Relaxed structures from a DFT study of these cases:
- an O vacancy with added H near the interface of amorphous Hf0.5Zr0.5O2 on amorphous SiO2
- an O vacancy near the interface of amorphous Hf0.5Zr0.5O2 on amorphous SiO2

They can include metastable forms and reference structures, such as a clean host or a free molecule. Learned potentials proposed many of the starting structures, and made any amorphous part.

A periodic cell (HHf20O149Si35Zr20, charge +3), relaxed in r2SCAN:
225
Lattice="11 0 0 0 11 0 0 0 24.4819" pbc="T T T"
Si 7.931 2.341 0.225
O 7.04 3.748 0.245
Zr 3.23 10.705 0.284
O 0.658 8.619 0.42
O 1.157 3.248 0.541
Hf 4.292 7.555 0.916
O 6.968 1.243 1.001
O 9.263 2.765 1.083
Zr 10.645 4.676 1.058
O 8.768 5.8 1.136
O 6.212 8.006 1.231
Hf 10.727 10.221 1.242
O 1.511 0.196 1.357
O 8.984 8.669 1.399
Zr 7.22 10.04 1.518
O 3.949 0.792 1.927
O 9.052 0.121 2.039
O 3.33 9.182 1.992
Zr 2.217 2.092 2.058
O 0.53 5.984 2.329
O 4.171 3.245 2.464
O 3.373 6.642 2.491
Hf 7.767 4.897 2.63
Hf 5.642 1.873 2.766
O 0.217 1.709 3.027
O 7.36 2.938 3.046
O 0.177 9.047 2.967
O 5.822 10.758 3.035
Hf 9.241 1.896 3.104
O 9.69 4.183 3.122
Hf 1.671 7.645 3.288
O 1.737 3.662 3.383
O 5.878 5.311 3.414
O 7.544 9.111 3.358
Zr 9.333 8.21 3.468
Zr 3.801 4.922 3.59
Zr 3.694 10.422 3.599
O 8.183 6.439 3.912
O 2.56 1.041 3.996
Zr 0.21 5.049 4.313
O 8.217 0.57 4.457
O 2.101 5.999 4.636
O 10.886 7.144 4.598
O 2.759 8.716 4.607
O 5.333 1.667 4.753
Hf 1.084 2.086 4.944
Zr 6.723 10.055 4.943
O 9.903 2.4 5.221
Zr 6.551 6.152 5.296
O 4.697 10.125 5.347
O 3.752 3.829 5.371
O 9.144 8.954 5.444
O 0.274 0.219 5.525
O 4.459 6.243 5.505
O 6.171 8.141 5.522
O 1.117 3.919 5.831
O 7.179 4.299 5.784
O 9.923 5.284 5.931
Zr 9.265 0.411 6.142
Hf 4.206 8.245 6.186
Hf 4.356 2.185 6.385
Zr 8.829 3.692 6.539
Hf 2.64 5.184 6.53
Zr 9.928 7.332 6.48
O 2.326 1.531 6.662
O 7.408 10.593 6.857
O 7.975 6.691 7.003
O 0.361 8.615 7.19
Zr 1.28 10.659 7.153
O 8.35 1.853 7.265
O 2.792 9.386 7.396
O 4.772 0.575 7.714
O 0.888 5.953 7.653
O 3.246 6.848 7.653
O 5.79 2.811 7.817
O 10.438 0.068 7.986
O 3.278 3.774 7.965
O 5.063 8.662 8.037
Zr 6.774 0.918 8.283
O 0.388 3.157 8.33
O 5.66 5.756 8.306
Hf 1.62 7.758 8.54
O 8.916 4.304 8.564
Hf 7.686 6.043 8.88
O 2.235 0.364 8.97
Hf 4.036 10.186 8.989
Zr 2.032 2.386 9.053
O 9.699 6.775 9.118
Zr 10.916 4.859 9.198
Hf 5.008 4.056 9.258
Hf 4.774 7.245 9.504
O 6.152 10.391 9.61
O 8.555 1.154 9.748
O 3.113 8.448 9.801
O 0.429 9.153 9.832
O 6.864 7.557 9.861
Zr 10.28 10.94 9.937
O 3.773 2.685 10.23
O 6.837 4.445 10.153
O 1.043 6.508 10.183
O 3.851 5.593 10.423
O 6.175 1.878 10.451
Hf 8.189 2.999 10.554
O 0.409 1.41 10.669
O 1.478 4.002 10.654
H 6.577 1.063 10.848
Zr 10.376 7.708 10.85
O 9.113 9.406 10.828
O 9.917 3.942 10.974
Zr 7.087 9.311 11.019
O 5.09 8.396 11.332
O 3.981 10.732 11.33
O 8.808 6.648 11.682
Hf 4.32 1.647 11.824
Hf 2.171 5.677 11.789
Hf 0.312 2.902 12.03
O 7.141 0.005 12.135
Si 4.202 9.373 12.258
O 8.192 2.386 12.427
O 0.625 7.08 12.523
O 2.507 2.123 12.554
O 2.859 8.789 12.91
O 7.206 8.195 12.996
Si 7.201 1.298 13.14
O 5.68 1.904 13.187
Si 8.322 6.981 13.169
O 0.998 4.447 13.296
O 3.375 6.08 13.296
O 5.178 9.754 13.523
O 0.289 1.863 13.736
O 9.542 7.722 13.938
Si 1.843 1.523 13.959
O 7.702 5.788 14.039
O 2.115 10.959 13.953
Si 0.121 7.421 14.065
Si 6.191 8.691 14.237
Si 2.248 9.414 14.302
O 7.721 0.884 14.593
O 9.661 4.214 14.558
Si 4.305 6.12 14.617
O 5.393 7.351 14.593
O 0.81 8.77 14.566
O 5.004 4.657 14.739
Si 0.233 4.615 14.794
O 2.672 2.225 15.115
O 0.415 6.204 15.056
Si 8.311 4.846 15.234
O 7.184 9.395 15.29
O 3.198 9.21 15.564
O 7.184 3.811 15.774
Si 7.851 10.825 15.795
O 3.529 6.35 16.027
O 0.695 3.87 16.13
Si 5.574 3.881 16.061
O 4.951 2.4 16.305
O 9.389 10.827 16.303
Si 3.413 1.959 16.538
O 8.779 5.779 16.462
O 3.167 0.437 16.96
O 0.407 1.371 17.018
Si 3.452 9.862 17.027
O 7.029 0.264 17.103
Si 0.967 2.87 17.39
O 5.07 4.718 17.369
O 4.996 9.739 17.36
Si 4.284 6.144 17.461
Si 10.095 0.574 17.575
O 2.575 2.85 17.599
O 5.475 7.205 17.7
Si 8.927 5.737 18.075
O 2.599 9.05 18.11
Si 6.259 10.31 18.142
O 9.204 1.704 18.348
O 10.284 6.493 18.499
O 8.813 4.229 18.608
O 3.202 6.45 18.625
O 7.1 9.006 18.61
O 10.392 10.468 18.714
O 0.242 3.316 18.765
O 7.743 6.492 18.804
Si 6.54 7.508 18.874
Si 9.691 3.019 19.174
Si 2.656 7.875 19.228
O 5.915 0.168 19.457
O 1.186 7.686 19.773
Si 10.675 7.202 19.897
Si 9.824 10.122 20.198
O 5.924 7.27 20.346
O 9.793 8.509 20.299
O 3.59 8.372 20.469
O 8.348 10.717 20.502
Si 6.905 0.417 20.707
O 9.504 2.855 20.787
O 7.057 2.007 20.902
O 10.516 6.106 21.096
Si 4.682 7.537 21.33
O 10.828 10.822 21.272
Si 8.191 2.788 21.739
O 3.955 6.187 21.849
O 6.173 10.831 22.023
O 7.687 4.26 22.174
Si 10.704 6.549 22.641
O 1.059 7.496 22.592
O 5.3 8.399 22.58
Si 0.373 0.292 22.703
O 0.954 1.823 22.681
O 2.559 4.05 22.886
O 5.148 4.127 22.949
Si 3.832 5.077 23.033
O 9.434 7.401 23.131
O 1.677 10.255 23.051
O 8.359 2 23.177
Si 6.046 9.72 23.151
Si 6.629 4.607 23.354
Si 1.916 2.754 23.61
Si 1.549 8.641 23.581
O 10.885 5.341 23.715
O 6.699 6.155 23.709
O 10.375 0.022 23.922
O 7.469 9.388 23.879
O 3.112 8.591 24.033
O 3.009 1.752 24.295
O 3.841 5.881 24.435
Hf 8.036 7.416 24.459
O 5.219 10.277 24.453

A periodic cell (HHf20O149Si35Zr20, charge +1), relaxed in r2SCAN:
225
Lattice="11 0 0 0 11 0 0 0 24.4819" pbc="T T T"
O 7.057 3.715 0.08
Hf 8.009 7.363 0.122
Si 8.002 2.389 0.191
Zr 3.271 10.75 0.265
O 0.751 8.673 0.463
O 1.185 3.296 0.56
O 7.035 1.273 0.943
Hf 4.3 7.579 0.937
O 9.311 2.809 1.091
Zr 10.607 4.672 1.162
O 6.217 7.989 1.212
O 1.555 0.257 1.308
Hf 10.777 10.277 1.256
O 9.047 8.74 1.37
O 8.675 5.893 1.51
Zr 7.279 10.108 1.481
O 3.971 0.86 1.902
O 3.367 9.238 1.949
O 9.085 0.167 1.999
Zr 2.236 2.135 2.08
O 0.62 5.936 2.328
O 4.221 3.334 2.486
O 3.411 6.691 2.52
Hf 5.685 1.93 2.72
O 5.847 10.789 2.949
O 0.243 1.656 3.02
O 7.39 3.007 2.996
O 0.219 9.101 2.962
Hf 9.275 1.929 3.109
O 9.803 4.167 3.238
Hf 7.854 4.99 3.198
Hf 1.672 7.66 3.309
O 7.543 9.103 3.288
O 1.737 3.626 3.436
Zr 9.348 8.24 3.398
O 5.922 5.463 3.645
Zr 3.713 10.462 3.56
Zr 3.909 4.993 3.663
O 2.568 1.044 3.969
O 8.332 6.631 4.348
O 8.201 0.609 4.368
Zr 0.358 5.03 4.389
O 10.928 7.138 4.494
O 2.717 8.785 4.608
O 5.366 1.681 4.666
O 2.178 6.017 4.683
Zr 6.714 10.081 4.865
Hf 1.131 2.034 5
O 9.994 2.376 5.213
O 9.237 9.087 5.318
O 4.711 10.158 5.271
O 3.91 3.89 5.391
O 7.596 4.394 5.44
O 6.167 8.159 5.515
O 0.302 0.2 5.624
O 4.443 6.323 5.648
Zr 6.499 6.19 5.716
O 1.273 3.888 5.875
Zr 9.23 0.373 6.085
O 10.158 5.317 6.109
Hf 4.162 8.373 6.233
Zr 9.81 7.339 6.304
Hf 4.473 2.18 6.378
O 2.446 1.612 6.645
Zr 9.014 3.642 6.603
Hf 2.78 5.176 6.635
O 7.318 10.647 6.736
O 8.024 6.745 7.116
O 8.417 1.821 7.225
O 0.506 8.065 7.177
Zr 0.919 10.117 7.153
O 2.833 9.653 7.432
O 4.876 0.542 7.601
O 5.944 2.857 7.643
O 3.266 6.964 7.654
O 9.885 10.307 7.766
O 3.444 3.7 7.984
O 1.254 5.534 8.047
O 5.121 8.74 8.004
O 0.041 3.018 8.121
O 5.813 5.764 8.165
Zr 6.786 0.945 8.262
Zr 1.875 2.237 8.546
O 8.791 4.234 8.563
O 0.985 0.404 8.693
Hf 1.665 7.438 8.841
Hf 7.773 6.031 9.018
Hf 4.039 10.32 9.048
Hf 5.121 3.983 9.298
Zr 10.829 4.646 9.266
O 9.787 6.525 9.287
Hf 4.885 7.321 9.407
O 3.361 1.27 9.586
O 8.424 1.116 9.725
O 0.438 8.928 9.705
O 6.079 10.463 9.678
O 3.185 8.461 9.773
Zr 10.17 10.786 9.751
O 6.914 7.593 9.882
O 5.917 2.246 10.187
O 3.915 5.645 10.184
O 6.877 4.62 10.266
O 1.4 3.562 10.392
O 1.133 6.232 10.518
Hf 7.99 2.916 10.631
O 9.095 9.292 10.75
O 9.832 3.737 10.982
Zr 10.418 7.647 10.975
O 10.937 0.976 11.099
Zr 7.08 9.372 11.058
Hf 4.215 1.752 11.431
O 5.117 8.342 11.389
O 3.879 10.626 11.367
Hf 2.576 4.884 11.465
Hf 0.23 2.651 11.996
O 8.918 6.646 11.959
Si 4.203 9.346 12.283
O 7.277 10.888 12.287
O 2.412 2.064 12.417
O 7.896 2.417 12.503
O 0.415 7.748 12.661
O 5.426 1.66 12.975
Si 6.98 1.227 13.14
O 1.05 4.377 13.106
H 3.134 7.033 13.06
O 7.238 8.218 13.096
O 2.95 8.628 13.087
O 3.456 6.09 13.205
Si 8.364 7.048 13.396
O 5.178 9.761 13.542
O 0.339 1.861 13.834
Si 1.893 1.464 13.879
O 2.101 10.881 13.89
O 7.686 5.851 14.24
Si 0.055 7.603 14.217
Si 6.181 8.728 14.268
O 9.671 4.203 14.36
O 9.452 7.779 14.361
Si 2.289 9.393 14.414
Si 0.265 4.608 14.557
Si 4.375 6.1 14.612
O 5.385 7.362 14.61
O 7.393 0.973 14.686
O 5.025 4.628 14.704
O 0.472 6.185 14.84
O 0.916 8.757 14.947
O 2.795 2.148 15.002
Si 8.401 4.773 15.228
O 7.073 9.443 15.403
O 3.34 9.322 15.624
O 7.214 3.807 15.806
Si 7.692 10.913 15.849
O 0.714 3.885 15.925
O 3.483 6.317 15.944
Si 5.605 3.89 16.062
O 9.259 10.968 16.284
O 4.953 2.434 16.351
Si 3.399 1.988 16.491
O 9.101 5.477 16.498
O 3.088 0.508 17.03
O 0.347 1.444 16.965
Si 3.39 9.935 17.118
O 6.943 0.308 17.218
Si 0.919 2.961 17.235
O 5.09 4.799 17.323
Si 4.212 6.173 17.404
Si 10.028 0.676 17.537
O 2.527 2.944 17.467
O 5.304 7.33 17.662
O 4.866 9.848 17.659
Si 8.949 5.732 18.08
O 2.452 9.049 18.081
O 9.176 1.828 18.325
Si 6.205 10.381 18.297
O 7.638 6.564 18.358
O 3.087 6.427 18.535
O 0.189 3.481 18.59
O 10.227 6.562 18.593
O 7.021 9.041 18.705
O 10.35 10.566 18.675
Si 6.464 7.524 18.776
O 8.739 4.346 18.868
Si 9.71 3.109 19.174
Si 2.618 7.864 19.185
O 5.932 0.251 19.611
O 1.208 7.648 19.867
Si 10.669 7.244 19.984
Si 9.87 10.208 20.189
O 5.944 7.111 20.255
O 3.673 8.363 20.322
O 9.845 8.6 20.323
O 8.397 10.776 20.525
Si 6.986 0.508 20.797
O 9.668 2.855 20.787
O 7.186 2.094 20.915
O 10.449 6.171 21.187
Si 4.732 7.543 21.243
O 10.905 10.905 21.232
Si 8.349 2.847 21.741
O 3.934 6.272 21.844
O 7.805 4.32 22.106
O 6.308 10.967 22.151
O 5.38 8.496 22.398
Si 0.422 0.323 22.698
O 0.993 1.86 22.703
Si 10.648 6.592 22.745
O 1.04 7.488 22.667
O 5.197 4.207 22.798
O 2.589 4.104 22.894
Si 3.874 5.127 23.007
O 1.719 10.267 23.025
Si 6.104 9.738 23.144
O 8.538 2.053 23.163
O 9.414 7.467 23.25
Si 6.689 4.627 23.252
Si 1.949 2.806 23.632
O 6.77 6.168 23.636
Si 1.594 8.659 23.597
O 10.764 5.359 23.804
O 10.417 0.01 23.895
O 7.487 9.348 23.902
O 3.171 8.598 23.986
O 3.064 1.805 24.269
O 3.922 5.898 24.424
O 5.243 10.269 24.432

A periodic cell (HHf20O149Si35Zr20, charge +1), relaxed in r2SCAN:
225
Lattice="11 0 0 0 11 0 0 0 24.4819" pbc="T T T"
O 7.058 3.722 0.07
Hf 8.014 7.362 0.128
Si 8.002 2.397 0.19
Zr 3.285 10.756 0.261
O 0.766 8.686 0.473
O 1.198 3.302 0.563
O 7.036 1.281 0.941
Hf 4.306 7.583 0.934
O 9.31 2.817 1.095
Zr 10.615 4.666 1.169
O 6.222 7.988 1.213
O 1.571 0.263 1.305
Hf 10.786 10.293 1.266
O 9.054 8.751 1.364
O 8.679 5.905 1.532
Zr 7.281 10.112 1.471
O 3.983 0.866 1.902
O 3.378 9.245 1.942
O 9.081 0.171 1.994
Zr 2.242 2.134 2.08
O 0.629 5.934 2.329
O 4.222 3.341 2.501
O 3.416 6.692 2.515
Hf 5.687 1.937 2.737
O 0.237 1.631 3.013
O 7.391 3.015 3.004
O 0.221 9.107 2.964
O 5.854 10.794 2.952
Hf 9.273 1.929 3.108
O 9.809 4.165 3.244
Hf 7.866 4.997 3.22
Hf 1.671 7.659 3.3
O 7.54 9.095 3.275
O 1.715 3.609 3.443
Zr 9.348 8.24 3.387
Zr 3.719 10.463 3.557
Zr 3.926 5.007 3.673
O 5.934 5.467 3.665
O 2.568 1.04 3.966
O 8.196 0.61 4.362
Zr 0.363 5.029 4.394
O 8.344 6.638 4.366
O 10.933 7.143 4.486
O 2.73 8.778 4.594
O 5.359 1.692 4.68
O 2.181 6.016 4.68
Zr 6.718 10.068 4.856
Hf 1.133 2.03 4.996
O 10.002 2.37 5.212
O 9.23 9.099 5.305
O 4.717 10.158 5.268
O 3.912 3.895 5.395
O 7.614 4.398 5.469
O 6.164 8.152 5.516
O 0.309 0.193 5.641
O 4.441 6.322 5.647
Zr 6.501 6.185 5.744
O 1.277 3.887 5.882
Zr 9.236 0.368 6.072
O 10.167 5.326 6.112
Hf 4.154 8.372 6.219
Zr 9.811 7.348 6.29
Hf 4.466 2.19 6.396
O 2.441 1.619 6.647
Zr 9.045 3.638 6.627
Hf 2.777 5.184 6.635
O 7.315 10.641 6.729
O 8.036 6.765 7.121
O 8.415 1.818 7.21
O 0.495 8.076 7.181
Zr 0.906 10.133 7.195
O 2.826 9.672 7.427
O 4.87 0.543 7.609
O 3.24 6.984 7.632
O 5.943 2.84 7.692
O 9.864 10.327 7.775
O 3.448 3.695 7.973
O 5.113 8.741 7.997
O 0.012 3.049 8.103
O 1.256 5.529 8.065
O 5.82 5.772 8.137
Zr 6.801 0.922 8.245
Zr 1.835 2.286 8.53
O 8.781 4.23 8.587
O 0.958 0.452 8.716
Hf 1.65 7.44 8.847
Hf 7.778 6.039 9.009
Hf 4.051 10.298 9.031
Hf 5.109 3.994 9.307
Zr 10.831 4.664 9.303
O 9.776 6.525 9.314
Hf 4.879 7.317 9.403
O 3.335 1.277 9.585
O 8.4 1.159 9.724
O 0.422 8.953 9.693
O 6.096 10.451 9.66
O 3.179 8.461 9.761
Zr 10.145 10.796 9.77
O 6.915 7.596 9.879
O 3.91 5.644 10.114
O 5.88 2.257 10.286
O 6.864 4.63 10.26
O 1.382 3.555 10.383
O 1.105 6.268 10.535
Hf 7.983 2.944 10.636
O 9.062 9.306 10.763
O 9.819 3.729 11.005
Zr 10.419 7.67 11.001
Zr 7.049 9.349 11.065
O 10.873 0.956 11.15
Hf 4.147 1.747 11.334
O 5.109 8.324 11.366
O 3.912 10.613 11.352
Hf 2.619 4.998 11.53
Hf 0.26 2.661 11.979
O 8.944 6.652 12.002
O 7.205 10.958 12.234
Si 4.172 9.306 12.276
O 2.417 1.985 12.417
O 7.838 2.477 12.539
O 0.379 7.843 12.683
O 5.403 1.682 13.147
O 1.013 4.366 13.08
O 3.529 5.81 13.089
O 7.258 8.233 13.102
O 2.927 8.665 13.085
Si 7.055 1.227 13.172
Si 8.386 7.068 13.436
O 5.189 9.747 13.505
O 0.348 1.885 13.841
Si 1.882 1.442 13.894
H 4.994 1.897 14.001
O 2.057 10.87 14.006
Si 0.065 7.619 14.242
O 7.709 5.873 14.287
Si 6.139 8.676 14.253
O 9.655 4.175 14.368
O 9.46 7.813 14.405
Si 2.32 9.356 14.437
Si 0.249 4.593 14.534
Si 4.338 6.012 14.466
O 5.346 7.304 14.503
O 7.414 0.929 14.705
O 5.108 4.593 14.719
O 0.443 6.168 14.806
O 2.881 2.146 14.945
O 0.963 8.71 15.013
Si 8.419 4.775 15.256
O 7.015 9.399 15.411
O 3.397 9.304 15.64
O 3.475 6.253 15.837
O 7.248 3.808 15.874
O 0.724 3.867 15.896
Si 7.66 10.846 15.878
Si 5.633 3.916 16.102
O 4.973 2.436 16.331
O 9.217 10.914 16.334
Si 3.409 1.995 16.474
O 9.156 5.46 16.514
O 0.32 1.434 16.946
O 3.094 0.511 16.985
Si 3.363 9.934 17.127
O 6.855 0.283 17.198
Si 0.901 2.95 17.209
O 5.061 4.803 17.343
Si 4.186 6.19 17.302
O 2.513 2.932 17.439
Si 10.016 0.659 17.549
O 5.295 7.343 17.551
O 4.78 9.844 17.81
Si 8.936 5.726 18.085
O 2.367 9.077 18.061
O 9.163 1.816 18.331
O 7.597 6.536 18.295
Si 6.172 10.369 18.326
O 3.067 6.472 18.436
O 0.176 3.475 18.565
O 10.185 6.577 18.62
Si 6.428 7.512 18.7
O 7.011 9.026 18.667
O 10.365 10.567 18.694
O 8.727 4.342 18.88
Si 2.587 7.875 19.139
Si 9.704 3.105 19.17
O 5.96 0.255 19.637
O 1.204 7.611 19.861
Si 10.663 7.24 20.003
O 5.895 7.102 20.177
Si 9.889 10.211 20.209
O 3.643 8.366 20.281
O 9.863 8.606 20.358
O 8.415 10.775 20.542
Si 7.012 0.519 20.817
O 9.687 2.859 20.785
O 7.209 2.105 20.918
O 10.449 6.166 21.206
Si 4.715 7.554 21.193
O 10.925 10.918 21.242
Si 8.372 2.859 21.744
O 3.932 6.288 21.829
O 7.826 4.333 22.105
O 6.334 10.992 22.175
O 5.388 8.519 22.331
Si 0.437 0.334 22.708
O 1.007 1.87 22.709
O 1.046 7.494 22.676
O 5.209 4.225 22.774
Si 10.656 6.594 22.759
O 2.601 4.114 22.892
Si 3.884 5.143 22.991
O 1.732 10.275 23.033
Si 6.11 9.732 23.126
O 8.555 2.064 23.166
Si 6.699 4.637 23.24
O 9.425 7.471 23.265
Si 1.965 2.817 23.634
O 6.779 6.177 23.628
Si 1.603 8.665 23.603
O 10.771 5.361 23.816
O 10.43 0.021 23.903
O 7.486 9.334 23.892
O 3.183 8.6 23.98
O 3.079 1.815 24.271
O 3.937 5.907 24.411
O 5.25 10.254 24.422

A periodic cell (HHf20O149Si35Zr20, charge +1), relaxed in r2SCAN:
225
Lattice="11 0 0 0 11 0 0 0 24.4819" pbc="T T T"
O 7.053 3.725 0.09
Hf 8.019 7.367 0.128
Si 8.005 2.403 0.2
Zr 3.277 10.76 0.255
O 0.761 8.686 0.464
O 1.2 3.304 0.562
O 7.037 1.284 0.946
Hf 4.314 7.595 0.927
O 9.315 2.826 1.101
Zr 10.622 4.676 1.166
O 6.23 7.996 1.224
O 1.569 0.267 1.306
Hf 10.784 10.293 1.255
O 9.058 8.755 1.365
O 8.691 5.906 1.529
Zr 7.284 10.11 1.472
O 3.983 0.868 1.897
O 3.363 9.241 1.95
O 9.09 0.179 1.995
Zr 2.244 2.14 2.079
O 0.636 5.948 2.329
O 4.236 3.346 2.483
O 3.433 6.697 2.511
Hf 5.7 1.938 2.708
O 5.859 10.793 2.942
O 0.253 1.653 3.018
O 7.403 3.014 3.005
O 0.23 9.111 2.958
Hf 9.287 1.933 3.113
O 9.822 4.173 3.248
Hf 7.878 4.995 3.215
Hf 1.686 7.672 3.289
O 7.556 9.108 3.283
O 1.738 3.626 3.441
Zr 9.361 8.245 3.39
Zr 3.728 10.473 3.551
Zr 3.939 5.007 3.654
O 5.946 5.468 3.657
O 2.583 1.053 3.972
O 8.215 0.616 4.369
Zr 0.37 5.048 4.39
O 8.353 6.642 4.363
O 10.947 7.154 4.492
O 2.735 8.787 4.6
O 5.375 1.682 4.654
O 2.197 6.027 4.67
Zr 6.729 10.084 4.859
Hf 1.147 2.048 5.001
O 10.018 2.381 5.217
O 9.248 9.101 5.305
O 4.724 10.171 5.266
O 3.928 3.895 5.388
O 7.637 4.408 5.463
O 6.173 8.164 5.508
O 0.324 0.206 5.627
O 4.46 6.327 5.641
Zr 6.522 6.196 5.729
O 1.289 3.913 5.878
Zr 9.25 0.373 6.081
O 10.194 5.343 6.134
Hf 4.16 8.384 6.209
Zr 9.823 7.362 6.304
Hf 4.48 2.168 6.36
O 2.457 1.636 6.649
Zr 9.061 3.645 6.629
Hf 2.796 5.191 6.6
O 7.336 10.642 6.731
O 8.042 6.763 7.129
O 8.435 1.822 7.221
O 0.526 8.069 7.184
Zr 0.939 10.139 7.167
O 2.855 9.682 7.427
O 4.894 0.55 7.606
O 5.965 2.846 7.625
O 3.259 6.996 7.625
O 9.897 10.296 7.757
O 3.469 3.723 7.985
O 5.147 8.75 7.985
O 0.046 3.055 8.102
O 1.366 5.506 8.154
O 5.824 5.764 8.164
Zr 6.815 0.925 8.267
Zr 1.878 2.27 8.563
O 8.794 4.227 8.583
O 0.976 0.441 8.697
Hf 1.658 7.471 8.864
Hf 7.795 6.032 9.024
Hf 4.056 10.352 9.061
Hf 5.19 3.905 9.258
Zr 10.841 4.635 9.317
H 3.102 5.359 9.291
O 9.807 6.511 9.31
Hf 4.92 7.366 9.349
O 3.373 1.296 9.581
O 8.449 1.121 9.719
O 3.194 8.473 9.745
O 0.435 8.939 9.713
O 6.1 10.445 9.671
Zr 10.153 10.765 9.755
O 6.929 7.593 9.869
O 3.736 5.619 9.995
O 5.958 2.203 10.165
O 6.868 4.614 10.266
O 1.389 3.541 10.415
Hf 7.993 2.905 10.648
O 1.123 6.264 10.588
O 9.069 9.272 10.737
O 9.839 3.709 10.994
Zr 10.416 7.654 11.016
O 10.922 0.905 11.138
Zr 7.062 9.363 11.103
O 5.101 8.306 11.339
O 3.904 10.612 11.323
Hf 4.192 1.758 11.457
Hf 2.469 4.975 11.71
Hf 0.238 2.593 11.987
O 8.949 6.626 12.01
Si 4.173 9.305 12.249
O 7.335 10.912 12.264
O 2.399 2.018 12.437
O 7.889 2.434 12.521
O 0.381 7.825 12.694
O 5.432 1.639 12.959
Si 6.989 1.222 13.139
O 0.996 4.356 13.117
O 3.508 5.862 13.11
O 7.259 8.206 13.101
O 2.925 8.688 13.072
Si 8.385 7.048 13.445
O 5.215 9.739 13.451
O 0.332 1.87 13.85
Si 1.883 1.466 13.927
O 2.086 10.895 14.02
Si 6.145 8.684 14.245
O 7.697 5.862 14.293
Si 0.067 7.622 14.255
O 9.639 4.172 14.383
O 9.46 7.798 14.411
Si 2.331 9.374 14.434
Si 4.337 6.035 14.493
O 5.343 7.322 14.514
Si 0.219 4.592 14.585
O 7.377 0.949 14.682
O 5.085 4.611 14.724
O 0.446 6.168 14.819
O 2.789 2.22 15.004
O 0.969 8.725 15.004
Si 8.39 4.76 15.269
O 7.006 9.416 15.401
O 3.41 9.3 15.634
O 7.221 3.797 15.877
O 0.696 3.878 15.942
O 3.462 6.279 15.852
Si 7.628 10.884 15.853
Si 5.603 3.902 16.095
O 9.185 10.943 16.327
O 4.939 2.448 16.392
Si 3.385 2.007 16.494
O 9.133 5.447 16.524
O 3.065 0.507 16.965
O 0.291 1.44 16.968
Si 3.356 9.939 17.121
O 6.829 0.302 17.185
Si 0.886 2.946 17.247
O 5.062 4.822 17.336
Si 4.185 6.2 17.314
O 2.49 2.918 17.495
Si 9.977 0.67 17.552
O 5.284 7.363 17.559
O 4.761 9.862 17.831
Si 8.919 5.729 18.093
O 2.361 9.072 18.05
O 9.131 1.826 18.348
O 7.593 6.558 18.3
Si 6.161 10.391 18.32
O 3.068 6.474 18.454
O 0.152 3.479 18.594
O 10.177 6.577 18.617
Si 6.423 7.536 18.699
O 7.005 9.049 18.663
O 10.321 10.569 18.692
O 8.705 4.355 18.904
Si 2.58 7.882 19.14
Si 9.677 3.111 19.185
O 5.959 0.272 19.637
O 1.192 7.625 19.856
Si 10.653 7.245 19.998
O 5.893 7.126 20.179
Si 9.869 10.212 20.211
O 3.627 8.374 20.293
O 9.848 8.607 20.361
O 8.402 10.779 20.576
Si 6.997 0.525 20.828
O 9.669 2.861 20.8
O 7.189 2.111 20.943
O 10.447 6.169 21.201
Si 4.707 7.561 21.193
O 10.919 10.917 21.234
Si 8.358 2.863 21.758
O 3.934 6.287 21.824
O 7.819 4.338 22.127
O 6.306 10.993 22.18
O 5.378 8.513 22.347
Si 0.432 0.338 22.697
O 1.003 1.874 22.706
O 1.048 7.495 22.669
O 5.203 4.226 22.794
Si 10.658 6.596 22.752
O 2.596 4.12 22.893
Si 3.879 5.149 22.992
O 1.728 10.28 23.028
Si 6.101 9.731 23.132
O 8.551 2.067 23.179
Si 6.691 4.64 23.26
O 9.427 7.469 23.265
Si 1.962 2.819 23.629
Si 1.601 8.669 23.594
O 6.769 6.18 23.651
O 10.778 5.364 23.814
O 10.428 0.025 23.896
O 7.484 9.337 23.891
O 3.179 8.61 23.98
O 3.076 1.815 24.265
O 3.928 5.921 24.41
O 5.245 10.243 24.437
